We ran DFT-r2SCAN on the (10-11) surface of ScAuSi in P-6m2 (ending in half a plane of Au over Sc) and found that its electron work function is 3.60 eV.
When orthorhombic LaRhSi₂ (0 1 0) in Cmcm (a half layer of La termination above Si) is calculated with DFT-r2SCAN, the electron work function is 2.47 eV.